At the DFT-r2SCAN level, the Zr-Ti-Ir compound ZrTi4Ir in C2/m, #12 (+1.5% biaxial strain parallel to (001)) shows a cell volume per atom of 18 Å³/atom. At the DFT-PBEsol level, the barium manganese selenide Ba2MnSe4 in Fmmm, #69 ([100] axis strained uniaxially by -1%) (remark: not the ground state) shows a cell volume per atom of 27 Å³/atom.